DFT results

r2SCAN+rVV10 predicts that a surface O atom (bonded to H and Zn, and to Ta of the adsorbate; donating an H bond to O; 0.4 Å above the adsorbate-free surface's top heavy atom) beside the adsorbed product of the step O-H* + Ta(NMe2)5 → O-Ta(NMe2)4* + HNMe2 on hydroxylated wurtzite ZnO(0001), with 5.6 bridging OH per nm² (coverage 0.92 per nm²) (remark: the slab has an unscreened polarization field; the product may have lower forms) has a bond length O-H of 0.97 Å, a bond length O-Zn of 1.98 Å, a bond length O-Ta (to the adsorbate) of 2.13 Å and a hydrogen-bond length from H to its acceptor (donated to O) of 1.87 Å. rev-vdW-DF2 on r2SCAN+rVV10 geometries gives the reaction Si-O + NH3 → Si-NH2 + H-O of one molecule with one Si-O bond in HfSiO4 glass (for one 1.6 Å Si–O bond chosen for its low-energy transition state, attacked Si coordinated by 4 O, leaving O by 2 Si, Si–O–Si angle 130°) (remark: not checked against measurements; a learned potential made the glass; other bonds change too; the search is unsure in glasses with a metal) an energy of the molecule beside the bond before it reacts (relative to the free gas and the empty glass) of -1.10 eV. r2SCAN+rVV10 gives the reaction O-H* + GeBr4 → O-GeBr3* + HBr (first ligand exchange) on hydroxylated α-Al2O3(0001), with 15.3 bridging OH per nm² (1.37 nm² cell) (remark: the saddle covers only part of the step) a zero-point correction to the activation barrier (from the adsorbed state) of -0.14 eV and a zero-point correction to the transition-state energy (relative to the separated reactants) of -0.13 eV. PBEsol gives polar orthorhombic (Pca21) Hf0.5Zr0.5O2 with S on 1.56% of the anion sites (stress-free, one quasi-random Hf16Zr16O63S cell, lowest unconstrained path found for polarization reversal in 32 formula units) (remark: not checked against measurements) a switching barrier of 41.8 meV per formula unit. HSE06 gives a near-interface Ga vacancy, SiO2 on (1-100) GaN (4.3 Å from interface 2 on the GaN side, site with 4 N neighbors) (remark: one site in one model; the defect moves or rebonds away from this site) a net spin moment (charge state +1) of 0.00 μB and a shortest distance across the vacancy, N-N (charge state +1) of 1.12 Å. PBEsol predicts that the band of the symmetric Mo-O stretch of O bonded to In and Mo (one mode per cell) at the reacting site after the step O-H* + MoO2Cl2 → O-MoO2Cl* + HCl on bixbyite In2O3(111) hydroxylated to 3.4 bridging OH groups per nm² (cell area 1.8 nm²) (remark: the product may have lower forms) has a mean length of the stretching bonds of 1.731 Å. r2SCAN+rVV10 predicts that the O interstitial near the amorphous Al2O3/monolayer MoS2 interface (a-Al2O3, 2.1 Å from interface 1, neighbours 1 Al + 1 O at q = +2, 2 Al + 1 H at q = -2) (remark: one site in one model; a metastable level in HSE06; the defect moves or rebonds away from this site; the same calculation in HSE06 missed its lab check) has a transition level above valence band of monolayer MoS2 (0/-1) of 1.05 eV. r2SCAN gives an In atom (neighbours O at 2.05, 2.14, 2.15, 2.15 and 2.31 Å; nearest metal Zn at 2.97 Å; 2.11 Å from the defect) with the most spin in its sphere at an O vacancy with one H 2.5 Å away (charge 0; as H on metal; the missing O was bonded to 3 In; the metals nearest to the vacant site are In at 2.1 Å, In at 2.1 Å, In at 2.2 Å, Zn at 2.9 Å and Ga at 3.5 Å) in amorphous InGaZnO4 cooled from the melt at 3 K/ps (remark: a learned potential made the glass; it may ionize in a larger cell; this form is never the stable one in HSE06) a net s spin on the atom (in its PAW sphere) of 0.038 electrons, a net p spin on the atom (in its PAW sphere) of 0.034 electrons and a net d spin on the atom (in its PAW sphere) of 0.011 electrons. r2SCAN molecular dynamics predicts that a recoiling In atom in InGaAs2 (CuAu-ordered zinc blende structure, bonded to 4 As, 144-atom cell at 0 K, kicked about 3° off [111], 2° from pointing at a bonded neighbour, on a line that passes 0.1 Å from the As atom 2.6 Å ahead, one trajectory after a recoil of 10.9 eV) has a kinetic energy of the struck atom (at 834.62 fs) of 0.09 eV. DD-PBE0 on HSE06 geometries gives vanadium (V, which isn't a vacancy) on Si's site in 4H-SiC (space group P63mc) (4H polytype, charge 0, spin 1/2, on the quasi-cubic site of Si, about Cs symmetry, nucleus: Si with 4 C at 1.87 to 1.90 Å, 3.13 Å from the atom with the most spin, mean of 4 alike) (remark: the isotropic part lacks core polarization) an isotropic ²⁹Si hyperfine coupling a of -25.3 MHz and an axial ²⁹Si hyperfine coupling b (A∥ = a + 2b) of -1.65 MHz. HSE06 ΔSCF on r2SCAN+rVV10 geometries predicts that a Ga atom (in C2H6GaO; bonded to O and C, and to 2 O of the surface) of the adsorbed product of the step O-GaEt2* + H2O → O-GaEt(OH)* + C2H6 (earlier: GaEt3 binds at O-H and loses Et as C2H6) on rutile SnO2(110) hydroxylated to 4.7 terminal OH and 4.7 bridging OH per nm² (adsorbate coverage of 0.78 per nm²) (remark: its lab check passed, but had no case like this; its calibration, in a metal, may not carry over; the product may have lower forms) has a core-level Ga 2p3/2 binding energy (from the vacuum level of the adsorbate-free surface, calibrated to one measured line) of 1122.80 eV. r2SCAN predicts that an O atom (bonded to 2 In and 2 Ga; to 2 In and 1 Ga without the defect; 3.80 Å from the defect) at an O vacancy holding two H (charge +2; as one H on metal and a hydroxyl; the missing O was bonded to 3 Ga; nearest metals Ga at 1.8 Å, Ga at 2.3 Å, Ga at 2.7 Å, Ga at 3.0 Å and Ga at 3.0 Å) in amorphous In-Ga oxide (In:Ga = 1:2) (remark: not checked against measurements; a learned potential made the glass; without the cell's charged background, about 0.2 eV higher per unit of positive charge; with the core hole its sign may differ) has an initial-state O 1s binding-energy shift (relative to its element's mean in the defect-free film) of 0.08 eV and an initial-state O 1s binding-energy shift (relative to the same atom without the defect) of 0.39 eV.